Formula & Symmetry & Case & Theory & Length of lattice vector a [Å] & Cell length c [Å] & Mean dopant-site bond length (CN = 4) [Å] & Volume change per atom [%] \\
\hline
Sc2RuZn2 & I4/mmm, #139 & copper atom occupying a zinc lattice site, substitution level 1/10 & r2SCAN & 3.255 & 15.77 & 2.582 & -1.308 \\